DFT results

r2SCAN+rVV10 run on amorphous hydrogenated silicon carbonitride (a-SiCN:H) containing 21 at.% hydrogen (Si46N32C26H28 model), reaction Si-H + H2 → Si-H + H2 of one molecule with one Si-H bond, at one 1.46 Å bond picked as typical, with the attacked Si bonded to 1 H and 3 N, and the leaving H to 1 Si, in the product (remark: the glass is a bond-switching model) finished: distance from the attacked Si to the molecule's attacking H = 1.46 Å